Calculated properties

## freestanding (001)-oriented ZrO2 thin film 6 cation layers thick, cut from the ferroelectric orthorhombic Pca2_1 phase, polar direction c, 1×2 lateral cell, positive face capped with 2 OH⁻ and negative face with 2 H⁺, 2 Lu atoms on the Zr sublattice and 1 vacant O site per 53 Å² cell, dopants confined to the outermost cation layer of the negative-polarity face
PBEsol on r2SCAN+rVV10 geometries results
remark: the same calculation in r2SCAN+rVV10 missed its lab check; the doped film is only metastable with the dopants in the middle; includes a rearrangement of a face with the dopants in the middle
ΔE_seg(Lu) relative to the middle of the film, < 0 if favorable: -0.101 eV per Lu